Calculated properties

1. β-Si3N4(0001) (OH: 6.0 nm⁻², NH: 6.0 nm⁻²), band of the bend of NH bonded to two Si (the higher in wavenumber of 2 such; one mode per cell) at the reacting site before the step O-H* + SiMe3(NMe2) → O-SiMe3* + HNMe2, simulation cell of 1.5 nm²: PBEsol (remark: not checked against measurements; rough, from few k-points) infrared intensity (per cell, summed over both in-plane directions) 180 km/mol